First-principles data

| formula | space group | method | remark | shortest Br-Br interatomic distance [Å] | nearest Br–Ir separation [Å] |
|---|---|---|---|---|---|
| monoclinic IrBr3 | C2/m | rev-vdW-DF2 | has imaginary modes | 3.379 | 2.503 |